Simulation summary

When a Sn atom (in a molecule with no bond to the surface; bonded to 4 N) of intact adsorbed Sn(NMe2)4 on amorphous SiO2 with 4.1 Si-CH3 per nm² (coverage 0.69 per nm²) is calculated with HSE06 ΔSCF on r2SCAN+rVV10 geometries (remark: its lab check passed, but had no case like this; one small patch, and a learned potential made the glass; its calibration, in a metal, may not carry over), the Sn 3d5/2 BE (vs. E_vac of the adsorbate-free surface, one-point calibration to experiment) is 490.99 eV.